First-principles data

Q: What does RPBE//rev-vdW-DF2 give for the reaction AlH3(N(CH3)3)* → AlH3* + N(CH3)3* on Al-terminated γ-TiAl(110)?
A: The intrinsic activation energy of the surface step, from the adsorbed reactant is 0.82 eV and the Ea,app (from the gas-phase reactant) is -0.22 eV.